DFT (r2SCAN) run on YGa2Sb (space group P4/mmm) finished: electronic DOS in a window of about ±0.2 eV centered on the Fermi energy = 0.308 states/eV per atom
DFT (PBEsol) run on Co2PdSi2 (space group P3m1), same cell size and shape as Co2NiSi2 finished: electronic DOS in a window of about ±0.2 eV centered on the Fermi energy = 0.695 states/eV per atom, spin polarization near the Fermi level = -39.16 %, largest single-site spin moment (m_max) = 1.674 μB
BEEF-vdW run on CsCl-type NbRu finished: electronic DOS in a window of about ±0.2 eV centered on the Fermi energy = 1.733 states/eV per atom, average electron speed at the Fermi level = 3.068 10⁵ m/s
HISS run on Fe2P-type Pd2Si, -3% (11-20) biaxial strain, out-of-plane dimension fixed finished: electronic DOS in a window of about ±0.2 eV centered on the Fermi energy = 0.144 states/eV per atom, strain energy = 36.96 meV atom⁻¹, average in-plane normal stress (+ tensile, − compressive) = -15.50 GPa
DFT (PBEsol) run on Mn4Co3Al (space group Immm) finished: electronic DOS in a window of about ±0.2 eV centered on the Fermi energy = 1.438 states/eV per atom, spin polarization near the Fermi level = -9.31 %, largest single-site spin moment (m_max) = 1.689 μB
optB88-vdW run on TiMoReSe6 (space group Cm), ε_biax = -2.4% in the (010) plane finished: electronic DOS in a window of about ±0.2 eV centered on the Fermi energy = 0.236 states/eV per atom
DFT (r2SCAN) run on SrGa2 (space group P6/mmm), +4.5% [1-100] uniaxial strain, lateral dimensions fixed finished: electronic DOS in a window of about ±0.2 eV centered on the Fermi energy = 0.411 states/eV per atom, average electron speed at the Fermi level = 5.679 10⁵ m/s, axial stress under uniaxial loading (tensile positive) = 4.865 GPa
hybrid DFT (HSE06) run on MoNiAg2Al6 (space group Amm2), -1% strain applied along the [100] axis finished: electronic DOS in a window of about ±0.2 eV centered on the Fermi energy = 0.193 states/eV per atom, strain energy = 0.751 meV atom⁻¹, axial stress under uniaxial loading (tensile positive) = -1.456 GPa
r2SCAN+rVV10 run on Hf3Pd (space group Pm-3n) finished: electronic DOS in a window of about ±0.2 eV centered on the Fermi energy = 1.109 states/eV per atom
DFT (LDA) run on Sc2TiZnN (space group P4/mmm), -4.5% [001] uniaxial strain, lateral dimensions fixed finished: electronic DOS in a window of about ±0.2 eV centered on the Fermi energy = 0.642 states/eV per atom, strain energy = 35.08 meV atom⁻¹, axial stress under uniaxial loading (tensile positive) = -17.37 GPa
hybrid DFT (HSE06) run on LaZn3Al (space group I4mm) finished: electronic DOS in a window of about ±0.2 eV centered on the Fermi energy = 0.315 states/eV per atom
DFT (r2SCAN) run on Mn2Co2Ni3 (space group Cmmm) (remark: not the ground state) finished: electronic DOS in a window of about ±0.2 eV centered on the Fermi energy = 0.557 states/eV per atom, spin polarization near the Fermi level = -45.94 %, largest single-site spin moment (m_max) = 3.623 μB
DFT (PBEsol) run on Li2MoF6 (space group P312), -1.5% (0001) biaxial strain, out-of-plane dimension fixed finished: electronic DOS in a window of about ±0.2 eV centered on the Fermi energy = 0.857 states/eV per atom, spin polarization near the Fermi level = 100 %, largest single-site spin moment (m_max) = 1.676 μB, strain energy = 2.818 meV atom⁻¹, average in-plane normal stress (+ tensile, − compressive) = -1.833 GPa
v2-sregTM run on MgTi2C (space group R-3m), shear strain of +5.4% between the [11-20] and [0001] directions finished: electronic DOS in a window of about ±0.2 eV centered on the Fermi energy = 0.464 states/eV per atom, average electron speed at the Fermi level = 3.051 10⁵ m/s
PBEsol+SOC run on Nb3CoFe2 (space group P4/mmm) finished: electronic DOS in a window of about ±0.2 eV centered on the Fermi energy = 0.993 states/eV per atom, largest single-site spin moment (m_max) = 1.301 μB, maximum absolute local orbital moment = 0.064 μB
EV93 run on GdNi2P2 (space group I4/mmm), +1.6% uniaxial strain along [100] finished: electronic DOS in a window of about ±0.2 eV centered on the Fermi energy = 0.338 states/eV per atom, spin polarization near the Fermi level = 0.02 %, largest single-site spin moment (m_max) = 6.742 μB
vdW-DF-cx run on CuSe (space group I4/m) finished: electronic DOS in a window of about ±0.2 eV centered on the Fermi energy = 0.362 states/eV per atom
WC run on YNiIn (space group P-62m), ε_biax = +1% in the (10-10) plane finished: electronic DOS in a window of about ±0.2 eV centered on the Fermi energy = 0.823 states/eV per atom
DFT (LDA) run on Cu3AsS3Se (space group Cm), -2.25% (010) biaxial strain, out-of-plane dimension fixed finished: electronic DOS in a window of about ±0.2 eV centered on the Fermi energy = 0.120 states/eV per atom
DFT (LDA) run on Fe3Al2Ge (space group P-3m1), same cell size and shape as Fe3Al2Si finished: electronic DOS in a window of about ±0.2 eV centered on the Fermi energy = 0.949 states/eV per atom, spin polarization near the Fermi level = -15.55 %, largest single-site spin moment (m_max) = 0.189 μB
hybrid DFT (HSE06) run on Mo2As3 (space group C2/m), +2% strain applied along the [001] axis finished: electronic DOS in a window of about ±0.2 eV centered on the Fermi energy = 0.203 states/eV per atom
DFT (r2SCAN) run on W5MoNi2 (space group P-4m2) finished: electronic DOS in a window of about ±0.2 eV centered on the Fermi energy = 1.018 states/eV per atom
mBEEF run on Hf3RuRh2 (space group P4/mmm), at a pressure of 8 GPa finished: electronic DOS in a window of about ±0.2 eV centered on the Fermi energy = 0.690 states/eV per atom
DFT (r2SCAN) run on MnIr3Al2 (space group P-3m1), at a pressure of 10 GPa finished: electronic DOS in a window of about ±0.2 eV centered on the Fermi energy = 0.325 states/eV per atom, spin polarization near the Fermi level = 66.82 %, largest single-site spin moment (m_max) = 3.604 μB